Calculated properties

amorphous InGaZnO4 (a-InGaZnO4), O atom (bonded to 1 Ga and 2 Zn; 1.80 Å from the defect) at interstitial H (charge +1; as a hydroxyl; nearest metals Ga at 2.5 Å, Zn at 2.6 Å, Zn at 2.7 Å, In at 2.7 Å and Zn at 3.1 Å) by HSE06 on r2SCAN geometries (remark: such values missed their lab check; a learned potential made the glass) → quadrupole coupling C_Q of ¹⁷O -2.57 MHz